Crystal & Case & Functional & E_elec(S = 1/2) − E_elec(S = 3/2) [eV] \\
\hline
gaseous Zr(MeCp)2⁻ & quartet, anion of: bis(methylcyclopentadienyl)zirconium & B2GP-PLYP-D3(BJ)//ωB97X-D3(BJ) & 0.29 \\
gaseous Co(OAc)2 & name: bis(acetato)cobalt & ωB97M-V//ωB97X-D3(BJ) & 0.47 \\